formula, symmetry, theory, result
rhombohedral La7PCl12, "R-3, rhombohedral", r2SCAN+rVV10, energy above hull 54 meV/atom; cohesive energy 4.91 eV/atom; density 3.79 g/cm³
tetragonal Ba2Ag3In4Al, "P-4m2, tetragonal", DFT (r2SCAN), colour CIELAB (L*) 79; colour CIELAB (a*) 6; colour CIELAB (b*) 5; colour CIELAB (C*) 8
Ag3Au5, Pmm2, DFT (r2SCAN), mean Bader basin volume (Ag) 15.7 Å³; mean Bader basin volume (Au) 18.4 Å³
La4GeBiTe2, P2/m, r2SCAN+rVV10, shear modulus 32.6 GPa; Young's modulus 82.3 GPa; Poisson ratio 0.26; density 6.71 g/cm³; hydrostatic bulk modulus 57.6 GPa; universal anisotropy index 1.7
CsOsOBr4, C2/m, r2SCAN+rVV10, largest spin moment within a sphere 0.90 μB
rhombohedral Sr3Bi2Te2S4, "R-3m, rhombohedral", r2SCAN+rVV10, electron mass (in the ab plane) 0.18 m_e; electron mass (along c) 3.1 m_e
rhombohedral Ba2Pd6BAs, "R-3m, rhombohedral", DFT (r2SCAN), shear modulus 25.4 GPa; Young's modulus 69.9 GPa; Poisson ratio 0.38; density 8.49 g/cm³; hydrostatic bulk modulus 95.5 GPa; universal anisotropy index 0.37
HfTi2O6, C2/m, r2SCAN shifted to the HSE06 gap, refractive index at 589 nm (along c) 2.19; refractive index at 589 nm (perpendicular to the bc plane) 2.28; refractive index at 589 nm (along b) 2.29